Calculated properties

transition-state theory on rev-vdW-DF2//r2SCAN+rVV10 gives the reaction AlMe3 → AlMe2* + Me* (AlMe3 = trimethylaluminium) at a full inhibitor layer of acetic acid (bound by AcOH → C2H3O2* + ½ H2; 6.7 per nm²), less one molecule per cell, on bare Cu(111) (1.48 nm² cell, gas at 10 Pa) (remark: not checked against measurements; from a constrained structure, not a true saddle; the inhibitors move aside, over an unknown barrier; the true top may be higher; with estimated vibrations) a log10 of net reaction events per site per second at 150 °C, disregarding competing reactions of 0.1, a log10 of net reaction events per site per second at 250 °C, disregarding competing reactions of 0.0 and a log10 of net reaction events per site per second at 350 °C, disregarding competing reactions of 0.0. transition-state theory on rev-vdW-DF2//r2SCAN+rVV10 (no better than guessing on published processes) gives the initial uptake of dicarbonyl(cyclopentadienyl)(ethyl)ruthenium with no inhibitor on bare Ru(0001) vs. monoclinic ZrO₂(1̄11) hydroxylated to 4.5 nm⁻² bridging OH (10 Pa precursor partial pressure) (remark: this method missed its lab check on sticking probabilities; first steps on ideal surfaces, not a film's selectivity; this approach missed its lab check on selectivity; uptake on Ru(0001) may be too high) a lg of the substrate-to-substrate uptake rate ratio, Ru(0001) divided by ZrO₂, T = 150 °C of 14.3, a lg of the substrate-to-substrate uptake rate ratio, Ru(0001) divided by ZrO₂, T = 250 °C of 11.7 and a lg of the substrate-to-substrate uptake rate ratio, Ru(0001) divided by ZrO₂, T = 350 °C of 10.0. r2SCAN+rVV10 gives the α-PbO₂ phase of TiO₂ with 4 tin in place of titanium per 8 formula units (quasi-random site occupation (one cell), zero-stress geometry) (remark: this method missed its lab check; these methods wrongly put other TiO2 phases below rutile; the α-PbO2-type cell's phonons weren't tested) a total-energy difference (this phase minus rutile) of -16.5 meV per formula unit. r2SCAN+rVV10 gives tetragonal (P42/nmc) ZrO2 with Sc on 6.25% of the cation sites and F on 3.12% of the anion sites (stress-free, one quasi-random Zr30Sc2O62F2 cell) a Sc effective coordination number of 6.1, a mean Sc bond length of 2.120 Å, a Zr effective coordination number of 6.7, a mean Zr bond length of 2.154 Å, an O effective coordination number of 3.3 and a mean O bond length of 2.151 Å. r2SCAN with semicore states gives an O atom (bonded to 3 Ga at 1.83 to 1.89 Å) in amorphous phase of In-Ga-Zn-O with 2:2:1 cation stoichiometry (melt-quench model no. 2, without defects) (remark: such values missed their lab check; a learned potential made the glass) a ¹⁷O QCC (C_Q) of 5.21 MHz. scalar-relativistic Hartree-Fock predicts that a free pair of neutral yttrium and gold atoms (pair energy minus the sum of the isolated-atom energies, lowest state found) (remark: not checked against measurements) has a V(r = 0.8 Å) of 677.1 eV, a V(r = 0.9 Å) of 410.9 eV, a V(r = 1 Å) of 253.5 eV, a V(r = 1.1 Å) of 159.6 eV, a V(r = 1.2 Å) of 102.1 eV and a V(r = 1.3 Å) of 66.26 eV. DLPNO-CCSD(T)/CBS//B3LYP-D4 plus ωB97M-V/SMD solvation with no outer waters and a literature proton hydration energy predicts that the aqueous equilibrium [Ga(C2H3O2)(H2O)5]²⁺ ⇌ [Ga(C2H3O2)(OH)(H2O)4]⁺ + H⁺ (ligand, in any protonation state: acetate) (remark: the same calculation in ωB97M-V/SMD missed its lab check; the method's mean absolute error on like measurements is 4.4 log units) has a pKa value at 25 °C of -0.8. r2SCAN+rVV10 gives the P21/c monoclinic phase of HfO₂ with Ba dopants at 3.12% of cation sites and charge-neutralizing O vacancies at 1.56% of sites (epitaxially strained to the (001) plane of the polar phase at -3% biaxial strain, in its own lowest-energy orientation, single Hf₃₁BaO₆₃ SQS) a Ba effective coordination number of 5.9, a mean Ba bond length of 2.529 Å, a Hf effective coordination number of 6.5, a mean Hf bond length of 2.098 Å, an O effective coordination number of 3.3 and a mean O bond length of 2.098 Å.